Crystal, Theory, Remark, ΔEv (film relative to the substrate) [eV], ΔEc (film relative to the substrate) [eV]
trigonal CaIr2P2(10-10) on an orthorhombic TiP2S6(110) substrate, r2SCAN+rVV10 with HSE06 band edges, -, 0.766, -0.888
rhombohedral B(10-11) on a trigonal CaMg2As2(0001) substrate, r2SCAN+rVV10 with HSE06 band edges, -, 0.374, 0.584
cubic ZnSe2(100) on a cubic Ge(100) substrate, r2SCAN+rVV10 with HSE06 band edges, -, -0.407, 0.575
P63mc PbI2(0001) [4H polytype] on Pnma Sb2S3(100), r2SCAN+rVV10 with HSE06 band edges, -, -0.738, -0.324
hexagonal BN(0001) on a t-ZrO2(101) substrate, r2SCAN+rVV10 with HSE06 band edges, -, 2.16, 1.99
rhombohedral MoS2(0001) on a cubic Ge(111) substrate, r2SCAN+rVV10 with HSE06 band edges, -, -0.442, 0.298
cubic MgAl2O4(111) on a monoclinic Nb2O5(100) substrate, r2SCAN+rVV10 with HSE06 band edges, -, -0.106, 3.06
orthorhombic GeSe(001) on a monoclinic Cu2GeSe3(010) substrate, r2SCAN+rVV10 with HSE06 band edges, -, 0.516, 1.36
cubic ZnS(110) on a tetragonal Ba2OTe(001) substrate, r2SCAN+rVV10 with HSE06 band edges, -, -1.03, -0.0409
cubic Rb2PtCl6(110) on a cubic BaSnO3(110) substrate, r2SCAN+rVV10 with HSE06 band edges, -, -0.519, -0.0885
P-3m1 SrMg2N2(0001) on P63/mmc MoSe2(0001), r2SCAN+rVV10 with HSE06 band edges, -, 0.357, 1.90
"P42/mnm TiO2(100) on Pnma MgB4(100), fit 2", r2SCAN+rVV10 with HSE06 band edges, -, -3.47, -0.773
"wolframite-type ZnWO4(110) on an orthorhombic BaMgF4(010) substrate, coincidence cell 2", r2SCAN+rVV10 with HSE06 band edges, -, 2.50, -2.61
"NaCl-type LiH(100) on a cubic InP(100) substrate, coincidence cell 2", r2SCAN+rVV10 with HSE06 band edges, -, -1.09, 1.49
rhombohedral Al4C3(0001) on an orthorhombic Ca2Si(100) substrate, r2SCAN+rVV10 with HSE06 band edges, -, -1.75, -0.279
I-42d SiO2(001) on Ia-3 Pr2O3(100), r2SCAN+rVV10 with HSE06 band edges, 4f levels left out, -2.51, 0.270
"orthorhombic OsP2(101) on a tetragonal LaOF(100) substrate, coincidence cell 2", r2SCAN+rVV10 with HSE06 band edges, -, 2.52, -2.50
"rhombohedral RbNdS2(10-11) on a cubic Si(100) substrate, coincidence cell 2", r2SCAN+rVV10 with HSE06 band edges, 4f levels left out, -1.63, 0.327
trigonal CaCd2As2(0001) on a cubic Cs2TeBr6(111) substrate, r2SCAN+rVV10 with HSE06 band edges, -, 2.41, 0.875
orthorhombic La4O4Se3(110) on a cubic CdTe(110) substrate, r2SCAN+rVV10 with HSE06 band edges, -, -0.705, 0.233
tetragonal SrTiN2(001) on a cubic CsHgF3(110) substrate, r2SCAN+rVV10 with HSE06 band edges, -, 1.87, 1.46
Fm-3m KF(100) on P21/m HfSe3(001), r2SCAN+rVV10 with HSE06 band edges, -, -2.47, 5.11
cubic NaBr(100) on a cubic SrS(100) substrate, r2SCAN+rVV10 with HSE06 band edges, -, -1.47, 0.450
"orthorhombic BaCO3(001) on a cubic AlP(110) substrate, coincidence cell 2", r2SCAN+rVV10 with HSE06 band edges, -, -2.38, 1.62